- HfCo6Ga5 (Cmmm): r2SCAN ρλ product along the least favorable axis 48.8 ×10⁻¹⁶ Ω m²